Task: estimate the rev-vdW-DF2 result for solid Cu(C14H28N3OS)2 (C14H28N3OS has SMILES CC(C)N(C(=O)N=C([S-])N(C(C)C)C(C)C)C(C)C) (P-1 phase, molecular solid, 1 formula unit in each primitive cell) (remark: this method missed its lab check on differences between like compounds; this functional's sublimation energies depend on the pseudopotentials).
Answer: molar sublimation enthalpy Δ_subH_m(298 K) 206.6 kJ mol⁻¹

Q: What does rev-vdW-DF2 give for solid Cu(C5H2F7N2)2 (C5H2F7N2 has SMILES N=C(C(F)=C([NH-])C(F)(F)F)C(F)(F)F) (molecular crystal, space group P21/c, Z = 4 in the primitive cell) (remark: this method missed its lab check on differences between like compounds; this functional's sublimation energies depend on the pseudopotentials)?
A: The molar sublimation enthalpy Δ_subH_m(298 K) is 112.2 kJ mol⁻¹.

Task: estimate the rev-vdW-DF2 result for solid Pd(C10H5F7NO)2 (C10H5F7NO has SMILES [O-]C(=Cc1ccccn1)C(F)(F)C(F)(F)C(F)(F)F) (molecular crystal, space group P21/c, Z = 2 in the primitive cell) (remark: this method missed its lab check on differences between like compounds; this functional's sublimation energies depend on the pseudopotentials).
Answer: molar sublimation enthalpy Δ_subH_m(298 K) 157.8 kJ mol⁻¹

Q: What does r²SCAN-D4//rev-vdW-DF2 give for solid Sr(C14H23)2(thf) (C14H23 has SMILES CC(C)c1cc(C(C)C)c(C(C)C)[cH-]1) (molecular crystal, space group C2/c, Z = 2 in the primitive cell) (remark: the same calculation in rev-vdW-DF2 missed its lab check on differences between like compounds)?
A: The molar sublimation enthalpy Δ_subH_m(298 K) is 153.6 kJ mol⁻¹.